compound, space group, case, theory, result
TaNiAs, Pnma, -, "r2SCAN, from the optical spectrum", plasma energy of the free electrons 2.32 eV
SrMnPF, P4/nmm, wavelength: 179, HSE06 with independent particles, absorption coefficient at 179 nm on HSE06's bands 84.52 per μm; electronic permittivity by independent particles on HSE06's bands 6.09
Cd3O2S, Cc, -, DFT (r2SCAN), density 5.91 g/cm³; energy above competing phases 88 meV/atom; cohesive energy 2.99 eV/atom
K2CoO2, P21/c, -, r2SCAN+U, net moment 0.00 μB/atom